{"formula": "monoclinic Te2O5", "sg": "P21", "xc": "PBEsol-1/2", "PBEsol-1/2 band gap [eV]": 2.27}
{"formula": "cubic V2TiO7", "sg": "Pa-3", "xc": "PBEsol-1/2", "PBEsol-1/2 band gap [eV]": 3.29}